formula, symmetry, system, functional, remark, result
Pt1 Rh1 V1 W1, No. 47, under +1.5% shear between [100] and [001], GAM, -, "near-Fermi-level density of states (DOS, window half-width ≈ 0.2 eV) 0.590 states/eV per atom; average vF 5.237 10⁵ m/s; energy relative to the unstrained structure 2.115 meV/atom; shearing stress 3.109 GPa"
Ag2 Ni5, No. 139, -, GGA-PBEsol, -, "near-Fermi-level density of states (DOS, window half-width ≈ 0.2 eV) 1.331 states/eV per atom; spin polarization near EF -68.90 %; polycrystalline shear modulus in the Voigt-Reuss-Hill approximation 62.22 GPa; Hill Young's modulus EH 167.4 GPa; C11 276.3 GPa; C12 111.0 GPa"
B2 Fe2 In1, No. 65, -, r²SCAN+rVV10, not the ground state, "near-Fermi-level density of states (DOS, window half-width ≈ 0.2 eV) 0.271 states/eV per atom; spin polarization near EF -4.47 %; largest on-site spin moment 1.592 μ_B"
As2 Sc3, No. 166, -, PBEsol+SOC, -, "near-Fermi-level density of states (DOS, window half-width ≈ 0.2 eV) 0.861 states/eV per atom"
Ga1 Mg1 Sn1 Y1, No. 47, -, GGA-PBEsol, -, "near-Fermi-level density of states (DOS, window half-width ≈ 0.2 eV) 0.409 states/eV per atom; average vF 6.886 10⁵ m/s; polycrystalline shear modulus in the Voigt-Reuss-Hill approximation 37.36 GPa; Hill Young's modulus EH 93.52 GPa; orientationally averaged unscreened plasma frequency 5.782 eV; orientationally averaged ρλ figure of merit 12.98 10⁻¹⁶ Ω m²"
Sc4 Te3, No. 166, in the Sc4Se3 lattice, SCAN, -, "near-Fermi-level density of states (DOS, window half-width ≈ 0.2 eV) 0.494 states/eV per atom"
Co1 Cu1 Ti1 W1, No. 47, "uniaxially strained by +2% along [001], zero transverse strain", optB88-vdW, -, "near-Fermi-level density of states (DOS, window half-width ≈ 0.2 eV) 0.954 states/eV per atom; average vF 3.617 10⁵ m/s"
In3 Pd2, No. 164, +1% axial strain in the [11-20] direction, GGA-PBEsol, -, "near-Fermi-level density of states (DOS, window half-width ≈ 0.2 eV) 0.299 states/eV per atom; energy relative to the unstrained structure 0.613 meV/atom; tension-positive uniaxial stress 0.924 GPa"